DFT results

r2SCAN+rVV10 gives P63/mmc V2AlC(0001) on Pnma GeSe(100) (remark: this method failed a lab check: work of separation) a separation work of 2.90 J m⁻². r2SCAN+rVV10 predicts that GaSb(110) on top of tetragonal GeO$_{2}$(110) has a separation work of 1.08 J m⁻², a shortest nearest-neighbour distance across the interface of 1.98 Å and an interface dipole Δ of -1.16 eV. r2SCAN+rVV10 gives P-6m2 MoP(10-11) on P21/c As2Se3(010) (remark: this method failed a lab check: work of separation) a separation work of 1.20 J m⁻². r2SCAN+rVV10 predicts that NaLuS$_{2}$(10$\bar{1}$4) on top of CuGaSe$_{2}$(110) has a separation work of 0.508 J m⁻², a shortest nearest-neighbour distance across the interface of 2.33 Å and an interface dipole Δ of -1.25 eV. r2SCAN+rVV10 gives P6/mmm VB2(10-12) on F-43m CdTe(110) (remark: this method failed a lab check: work of separation) a separation work of 1.50 J m⁻². r2SCAN+rVV10 predicts that Ta(100) on top of AgLaOS(001) (remark: this method failed a lab check: work of separation) has a separation work of 2.79 J m⁻². r2SCAN+rVV10 predicts that Nb$_{3}$Te$_{4}$(10$\bar{1}$0) on top of PrAlO$_{3}$(11$\bar{2}$0), fit 2 (remark: this method failed a lab check: work of separation) has a separation work of 1.40 J m⁻². r2SCAN+rVV10 predicts that YCuS$_{2}$(100) on top of BaSnO$_{3}$(100) has a separation work of 1.46 J m⁻², a shortest nearest-neighbour distance across the interface of 2.31 Å and an interface dipole Δ of 1.72 eV.